Calculated properties

Formula  Space group  Case  Method  Remark  Result  lab value
ordered Cd$_{0.75}$Zn$_{0.25}$Se  Amm2  neutral selenium vacancy (next to 2 Cd and 2 Zn), 32-atom host supercell, chemical potentials taken from the elemental phases  optB86b-vdW  doubtful: it includes the strain energy of another functional's geometry  E$_{form}$ 2.76 eV  -
β-gallium oxide  -  nickel substitutional on gallium (4-fold site), 1 out of 12  GGA-PBEsol  -  calculated largest spacing between adjacent energy levels near the Fermi level 0.674 eV; calculated ε(lowest unoccupied) − ε(highest occupied) 0.674 eV  undoped Ga2O3 (C2/m): band gap = 4.9 eV (direct)